| formula | symmetry | theory | mean electron mass [electron masses] |
|---|---|---|---|
| orthorhombic CdZnSiTe4 | #39 | GLLB-SC | 0.67 |